Crystal	Space group	Functional	Remark	Result	measured
Ni2CaP2	No. 139	DFT (PBEsol)	-	density 5.28 g/cm^3; Fermi-level density of states 0.41 per eV per atom	-
Ir2Ti2HfB2	No. 65	DFT (r2SCAN)	-	ΔH_f -1.01 eV atom⁻¹	-
TlPdCa	No. 189	DFT (r2SCAN)	-	ΔH_f -0.61 eV atom⁻¹	-
LiRbF2	No. 122	DFT (r2SCAN)	-	ε_s 7.2	-
Pt2Ir2B	No. 156	DFT (r2SCAN)	-	ΔH_f -0.11 eV atom⁻¹	-
Pd2ICl3	P1	r2SCAN+rVV10	-	ΔH_f -0.58 eV atom⁻¹	-
lithium perrhenate	No. 13	DFT (r2SCAN)	-	ΔH_f -1.95 eV atom⁻¹	LiReO4 (phase not stated): formation enthalpy = -1060.4 kJ/mol (298.15 K)
LuScSb	P4/nmm	r2SCAN+rVV10	the magnetic order is undecided	net spin moment 0.13 μB/atom	-